Calculations on perovskite lanthanum lutetium oxide with GGA-PBE yield a longest Lu bond length in the first coordination shell of 2.234 Å.
Calculations on lutetium orthotantalate (space group P2/c) (-3% biaxial strain in the (001) plane) with GGA-PBE yield a longest Lu bond length in the first coordination shell of 2.259 Å and a perpendicular strain ε_⊥ along the (001) normal of 1.660 %.